Computed values

compound & space group & theory & magnetization M [μ_B/atom] \\
\hline
wurtzite BP & P63mc & r2SCAN & 0.00 \\
K3Na5PbO6 & Pnma & r2SCAN & 0.00 \\
KIrO3 & Cmcm & r2SCAN & 0.00 \\
LuCuSi & P63mc & PBEsol & 0.00 \\